Simulation summary

compound; symmetry; case; theory; B_0 [GPa]; measured
Ti8PdAuZn2; I4/mmm; -; PET-OMAD-S (machine-learned potential); 121; -
Cu2MnTiS4; Fmm2; -; SevenNet-0+D3(BJ) (machine-learned potential); 62; -
Ti2NiSi2; P4/mbm; -; HSE06; 177; -
MgFePd6; P4/mmm; -; PET-OMat-S (machine-learned potential); 136; -
Pd6AuCu; P4/mmm; -; PET-MAD-S 1.6 (machine-learned potential); 161; -
Mg6AgGa2; P-62m; on the lattice of Mg6CuGa2; SevenNet-l3i5 (machine-learned potential); 53; -
Rb; I4/mmm; -; vdW-DF; 7; Rb (bcc, Im-3m): bulk modulus 2.5 GPa
Sc4Pt3In; R-3m; -; HSE06; 124; -
Ti4NbGa3; I4/mmm; -; MACE-MPA-0 (machine-learned potential); 129; -
TaNb5N6; Amm2; -; PET-OMat-S (machine-learned potential); 321; -
GaAlBAs3; Cm; -; PET-OMAD-S (machine-learned potential); 82; -
In3Ga2SbAs4; Cm; -; PET-OMAD-S (machine-learned potential); 53; -